Si-doped Σ27(115)[1-10] STGB in fcc Cu, 1.00 nm² per solute atom
functional: r2SCAN
remark: not checked against measurements
free-surface segregation energy from a substitutional site in bulk Cu (negative if bound) (solute left where the cleavage finds it): -0.25 eV